Simulation summary

Q: What does DFT-r2SCAN give for Cr at the Σ5 (001) twist grain boundary in bcc Mo (substituting on the most compressed Mo site, one solute atom per 0.99 nm²) (remark: this method missed its lab check)?
A: The impurity segregation energy with respect to the substitutional position in bulk Mo (negative = attractive) is -0.32 eV.

Task: estimate the DFT-r2SCAN result for Mn at the coincidence interface of Mo(110) with Ru(0001) (substituting on the most compressed Mo site, one solute atom per 1.05 nm², matched at 15:16 surface cells, rotated by 24.7°, Ru strained by 3% and 0.9%) (remark: not checked against measurements; an idealized interface, with no sites tried inside the Ru).
Answer: impurity segregation energy with respect to the substitutional position in bulk Mo (negative = attractive) -0.14 eV

Q: What does DFT-r2SCAN give for Ni impurity at the coincidence interface of (110)-oriented Mo and (0001)-oriented Ti (solute replacing Mo at its most open site, area per solute 1.05 nm², 15:14 surface unit-cell matching, misorientation 0.4°, Ti ε = 1.4% / -0.6%) (remark: not checked against measurements; an idealized interface, with no sites tried inside the Ti; the partner has distorted; may depend strongly on the coverage)?
A: The impurity segregation energy with respect to the substitutional position in bulk Mo (negative = attractive) is -0.55 eV.

Task: estimate the DFT-r2SCAN result for Zn-segregated Mo(001)/TiN(001) coincidence interface (solute on an Mo site, 3.1 Å from the interface, 0.79 nm²/solute, 8:9 matched surface cells, rotated 45°, TiN strained by -0.7%/-0.7%) (remark: not checked against measurements; an idealized interface, with no sites tried inside the TiN).
Answer: impurity segregation energy with respect to the substitutional position in bulk Mo (negative = attractive) -0.33 eV